{"compound": "monoclinic iron niobium iodide (FeNbI6)", "space_group": "No. 8", "method": "r2SCAN+U", "remark": "the magnetic order is undecided", "magnetization M [μB/atom]": 0.0}
{"compound": "HfFeSb", "space_group": "F-43m", "method": "PBE", "magnetization M [μB/atom]": 0.3}
{"compound": "orthorhombic Mn-Co-Sn compound Mn2CoSn2", "space_group": "No. 72", "method": "r2SCAN", "formation enthalpy [eV atom⁻¹]": 0.0}
{"compound": "cubic thorium palladium antimonide (Th3Pd3Sb4)", "space_group": "No. 220", "method": "r2SCAN", "density ρ [g/cm3]": 10.25, "cohesive energy per atom [eV atom⁻¹]": 5.18}
{"compound": "triclinic Ba2H3PO4(HPO3)2", "space_group": "No. 1", "system": "non-spin-polarized", "method": "r2SCAN", "density ρ [g/cm3]": 3.31, "cohesive energy per atom [eV atom⁻¹]": 4.84}
{"compound": "monoclinic beryllium cobalt oxide (Be3Co2O5)", "space_group": "No. 9", "method": "r2SCAN+U", "density ρ [g/cm3]": 4.33}
{"compound": "orthorhombic Li7Si2AsO10", "space_group": "No. 21", "method": "a learned potential, on a structure that the potential relaxed and DFT didn't", "equilibrium volume V0 from ML force field relaxation only (no DFT relaxation) [Å^3/atom]": 9.82, "MLIP formation energy (MLIP-relaxed structure, no DFT relaxation) [eV atom⁻¹]": -2.584, "machine-learned force field energy above the hull of competing phases (MLFF-optimised geometry, not optimised by DFT) [meV/atom]": 31}
{"compound": "tetragonal chromium molybdenum oxide (Cr2MoO6)", "space_group": "No. 136", "method": "r2SCAN", "formation enthalpy [eV atom⁻¹]": -2.3}
{"compound": "rhombohedral lithium nickel oxide (Li3Ni4O7)", "space_group": "No. 146", "method": "r2SCAN", "magnetization M [μB/atom]": 0.1}
{"compound": "orthorhombic titanium ruthenium arsenide (Ti6Ru5As6)", "space_group": "No. 38", "method": "r2SCAN+rVV10", "magnetization M [μB/atom]": 0.0}
{"compound": "Ag2PbP2", "space_group": "Cmcm", "method": "r2SCAN+rVV10", "V/N [Å^3/atom]": 21}
{"compound": "LiCo2S2", "space_group": "P4mm", "method": "r2SCAN", "density ρ [g/cm3]": 3.90, "cohesive energy per atom [eV atom⁻¹]": 4.02, "Fermi-level density of states [per eV per atom]": 0.37}
{"compound": "orthorhombic LuOCl", "space_group": "No. 59", "method": "HSE06+D3", "theoretical minimum direct band gap [eV]": 6.68, "density ρ [g/cm3]": 6.21}
{"compound": "orthorhombic rubidium scandium fluoride (RbScF4)", "space_group": "No. 36", "method": "r2SCAN+rVV10, harmonic", "r2SCAN wavenumber of the lowest Γ-point optical phonon (negative when imaginary) [1/cm]": 43, "highest q = 0 phonon frequency from the analytic part of the r2SCAN dynamical matrix [1/cm]": 589, "lowest r2SCAN vibrational frequency among modes that double the unit cell (negative for an imaginary mode) [1/cm]": 28, "max. imag. phonon freq. (r2SCAN, listed as negative, 0 if none) [1/cm]": 0, "highest phonon frequency calculated with r2SCAN [1/cm]": 619, "mean phonon wavenumber at the r²SCAN level [1/cm]": 241}
{"compound": "triclinic (CNCl)4(C2Cl6)", "space_group": "No. 2", "method": "r2SCAN+rVV10", "theoretical energy band gap [eV]": 5.0}
{"compound": "LuIrIn5", "space_group": "I4mm", "system": "no spin", "method": "r2SCAN", "formation enthalpy [eV atom⁻¹]": -0.3}